First-principles data

Compound	Space group	System	Theory	Result
IrBaAgH₆	#216	-	PBEsol+D3(BJ)-ATM	softest optical mode frequency at q = 0 (negative if unstable) 28.83 cm⁻¹; average high-frequency dielectric constant 5.453; long-wavelength refractive index n∞ averaged over polarisation directions 2.335; linear birefringence (e-ray index minus o-ray index) 0.000
MoV₂TaSe₆	#146	under 5 GPa pressure	PBEsol	softest optical mode frequency at q = 0 (negative if unstable) 60.49 cm⁻¹
RuNbTa₂	#123	-2.25% equibiaxial strain in (100)	PBEsol	softest optical mode frequency at q = 0 (negative if unstable) 126.1 cm⁻¹
BiLaCs₂S₄	#10	keeping the Cs₂LaBiSe₄ lattice	PBEsol	softest optical mode frequency at q = 0 (negative if unstable) -44.15 cm⁻¹; average high-frequency dielectric constant 5.946; long-wavelength refractive index n∞ averaged over polarisation directions 2.438
zircon-type HfSiO₄	-	+1.5% strain along [001], no Poisson relaxation	r²SCAN	softest optical mode frequency at q = 0 (negative if unstable) 143.6 cm⁻¹
Zr₂As	#139	under 16 GPa pressure	SOGGA11	softest optical mode frequency at q = 0 (negative if unstable) 101.3 cm⁻¹
InIrTiCa	#216	-	N12	softest optical mode frequency at q = 0 (negative if unstable) 127.3 cm⁻¹; linear birefringence (e-ray index minus o-ray index) 0.000
ZnTi₂N MAX phase	-	-	CHGNet 0.3.0 (machine-learned potential)	softest optical mode frequency at q = 0 (negative if unstable) 26.97 cm⁻¹
ScPd2Ag	P4/mmm	-	PET-OMat-S (machine-learned potential)	softest optical mode frequency at q = 0 (negative if unstable) 118.2 cm⁻¹
Sn₂HfS₆	#148	-	PET-OMat-S+D3(BJ) (machine-learned potential)	softest optical mode frequency at q = 0 (negative if unstable) 38.66 cm⁻¹
hexagonal diamond Si	#194	+1.5% biaxial strain parallel to (0001), zero out-of-plane strain	SCC-DFTB (tight binding)	softest optical mode frequency at q = 0 (negative if unstable) 127.8 cm⁻¹
AlScO₃	#11	+1.5% equibiaxial strain in (100)	r²SCAN	softest optical mode frequency at q = 0 (negative if unstable) 126.0 cm⁻¹; average high-frequency dielectric constant 3.327; long-wavelength refractive index n∞ averaged over polarisation directions 1.824